Computed values

Ni1 Ru4 Si5(100) (space group C2/m), 5.9 Å thick layer by HISS (remark: doubtful: it includes the strain energy of another functional's geometry) -> surface energy 2.0 J/m2
Hf1 O6 Pb2 Ru1(100) (space group I4/m), 5.6 Å thick layer by MACE-MPA-0 (machine-learned potential) -> surface energy 0.7 J/m2
Al1 Ca1 Ga2 In1 Ir1(001) (space group Pmma), 7.1 Å thick layer by SevenNet-l3i5 (machine-learned potential) -> surface energy 0.5 J/m2
Hf4Se (space group I-42d), (100) surface, 16.5 Å film by r2SCAN meta-GGA -> surface energy 1.7 J/m2
TaNiGe (space group Pnma), (001) surface, 10.7 Å film by HSEsol (remark: doubtful: it includes the strain energy of another functional's geometry) -> surface energy 3.0 J/m2
beta-cobalt(II) pyroarsenate(110), 5.0 Å thick layer by r²SCAN+rVV10 -> surface energy 0.8 J/m2
As2 Cs1 Ru2(101) (space group I4/mmm), 11.6 Å thick layer by GGA-PBEsol -> surface energy 1.2 J/m2
Ca2 O3 Sc1(001) (space group Immm), 9.9 Å thick layer by MACE-MPA-0 (machine-learned potential) -> surface energy 0.5 J/m2
V7Sn (space group I4/mmm), (100) surface, 6.4 Å film by r²SCAN+SOC (remark: doubtful: it includes the strain energy of another functional's geometry) -> surface energy 2.5 J/m2
SnNb$_2$O$_6$ (tin niobate) (space group C2/c), (001)-oriented surface, 5.6 Å thick layer by r²SCAN+D3(BJ) (remark: doubtful: it includes the strain energy of another functional's geometry) -> surface energy 0.7 J/m2
Cs4RhO4 (space group C2/m), (010) surface, 6.6 Å film by GGA-PBEsol -> surface energy 0.3 J/m2
TiVO4 (space group C2/m), (001) surface, 12.3 Å film by PET-OMat-S (machine-learned potential) -> surface energy 0.7 J/m2
AlB$_2$ (aluminium diboride) (space group P6/mmm), (10$\bar{1}$1)-oriented surface, 14.2 Å thick layer by r2SCAN meta-GGA -> surface energy 1.5 J/m2
Au1 In2 Sc3(101) (space group P4/mmm), 12.7 Å thick layer by r²SCAN+SOC (remark: doubtful: it includes the strain energy of another functional's geometry) -> surface energy 1.3 J/m2
As1 Cu1 Mg1(10$\bar{1}$0) (space group P6$_3$mc), 14.2 Å thick layer by r2SCAN meta-GGA -> surface energy 1.2 J/m2
A15 elemental iron(001), 7.2 Å thick layer by CHGNet 0.3.0 (machine-learned potential) -> surface energy 1.6 J/m2 [measured: Fe (phase not stated): mean surface energy = 1.95 J/m² (crystal-vapor)]
Ba5SSe4 (space group Immm), (100) surface, 4.6 Å film by GAM (remark: doubtful: it includes the strain energy of another functional's geometry) -> surface energy 0.4 J/m2
WGe$_2$ (tungsten digermanide) (space group I4/mmm), (101)-oriented surface, 15.3 Å thick layer by r2SCAN meta-GGA -> surface energy 1.5 J/m2
USbTe (space group P4/nmm), (100) surface, 6.4 Å film by GGA-PBEsol -> surface energy 1.0 J/m2
Br2 Cl4 Cs2 Ir1(100) (space group I4/mmm), 11.1 Å thick layer by DFT-LDA (remark: doubtful: it includes the strain energy of another functional's geometry) -> surface energy 0.2 J/m2
KAg2VO4 (space group I-42m), (100) surface, 8.7 Å film by DFT-LDA (remark: doubtful: it includes the strain energy of another functional's geometry) -> surface energy 0.5 J/m2
Al2 La2 Pd1(110) (space group C2/m), 8.4 Å thick layer by HISS (remark: doubtful: it includes the strain energy of another functional's geometry) -> surface energy 1.1 J/m2
Co3 Si1(001) (space group Cmcm), 10.9 Å thick layer by BLYP (remark: doubtful: it includes the strain energy of another functional's geometry) -> surface energy 1.9 J/m2
Cu1 Mo1 Ni1(11$\bar{2}$0) (space group P$\bar{6}$m2), 4.1 Å thick layer by DFT-LDA (remark: doubtful: it includes the strain energy of another functional's geometry) -> surface energy 2.7 J/m2
Hf1 O4 V1(100) (space group Pmmm), 7.7 Å thick layer by GGA-PBEsol -> surface energy 1.6 J/m2
MgZn6Ga2 (space group Immm), (010) surface, 7.4 Å film by r2SCAN meta-GGA -> surface energy 0.8 J/m2
Ga2 Mg1 N4 Si1(100) (space group I$\bar{4}$2m), 4.5 Å thick layer by N12 (remark: doubtful: it includes the strain energy of another functional's geometry) -> surface energy 3.1 J/m2
Ag1 Pd5(010) (space group Cmmm), 11.7 Å thick layer by rev-vdW-DF2 (remark: doubtful: it includes the strain energy of another functional's geometry) -> surface energy 1.9 J/m2
Ir4 Ni5(110) (space group I4/mmm), 16.5 Å thick layer by PET-OMat-S (machine-learned potential) -> surface energy 2.5 J/m2
Fe2 Pd5 Pt2(010) (space group C2/m), 7.6 Å thick layer by HSE06 hybrid DFT (remark: doubtful: it includes the strain energy of another functional's geometry) -> surface energy 1.7 J/m2
β-SrHN(010), 5.8 Å thick layer by DFT-LDA (remark: doubtful: it includes the strain energy of another functional's geometry) -> surface energy 1.1 J/m2
Hf1 Ni1 Ru1 Si2(100) (space group I$\bar{4}$m2), 7.6 Å thick layer by GGA-PBEsol -> surface energy 2.6 J/m2